| compound | space group | method | net magnetization [μB per atom] | lab value |
|---|---|---|---|---|
| TiFeGe2 | Pbam | DFT (r2SCAN) | 0.00 | - |
| Hf2VFeAl2 | Amm2 | DFT (r2SCAN) | 0.27 | - |
| CuZnF4 | Cmmm, #65 | r²SCAN+U | 0.00 | - |
| Y8Zn2S | C2/m, #12 | DFT (r2SCAN) | 0.00 | - |
| MgMn2F6 | P4_2/mnm, #136 | r²SCAN+U | 0.00 | - |
| ZnMnS2 | R3m, #160 | DFT (r2SCAN) | 0.00 | - |
| NaEu(CO3)2 | Pmc21 | DFT (r2SCAN) | 0.60 | - |
| Ba2GdBiO6 | C2/m, #12 | DFT (r2SCAN) | 0.00 | - |
| Sr3ZnRhO6 | R-3c, #167 | DFT (r2SCAN) | 0.09 | - |
| Bi2In3O8 | C2/m, #12 | DFT (r2SCAN) | 0.05 | - |
| CrCo5Ga4 | P4/mmm | DFT (r2SCAN) | 0.41 | - |
| Sc8GaTe3 | Pm, #6 | DFT (r2SCAN) | 0.02 | - |
| Ce3NbO6Cl3 | P6_3/m, #176 | r²SCAN+U | 0.15 | - |
| Sc8BiSb2 | C2/m, #12 | DFT (r2SCAN) | 0.00 | - |
| CoAlPaO6 | P312, #149 | r²SCAN+U | 0.00 | - |
| Ag2Mn3O8 | C2/m, #12 | r²SCAN+U | 0.54 | - |
| Y5Sb3 | P6_3/mcm, #193 | r²SCAN+rVV10 | 0.15 | - |
| La2Co7 | R-3m | DFT (r2SCAN) | 1.07 | La2Co7 (P63/mmc): saturation moment per atom = 0.733 μB |
| Zn2InCr3S8 | R-3m | DFT (r2SCAN) | 0.00 | - |
| CaCr2O6 | C2/m, #12 | r²SCAN+U | 0.00 | - |
| Tl2Cr2TaSe6 | C2/m, #12 | r²SCAN+rVV10 | 0.64 | - |
| Ba2GdZrO6 | C2/m, #12 | DFT (r2SCAN) | 0.60 | - |
| Rb4Y3PuO8 | R-3m | DFT (r2SCAN) | 0.31 | - |
| TlCeBr4 | C2/c, #15 | r²SCAN+U | 0.17 | - |